Calculated properties

compound; space group; system; functional; V/N [A^3/atom]
HfTa3C4; C2/m; +1% biaxial strain in the (100) plane; PET-OMat-S (machine-learned potential); 11.6
magnesium cyanamide; R-3m; -; optB88-vdW; 11.1
tantalum sulfide Ta₂S₅; Cmmm; under 4.5 GPa pressure; PBEsol; 22.6
In₂GaAlSbAs₃; Cm; under uniaxial strain of -4.5% in the [100] direction; PBEsol; 26.3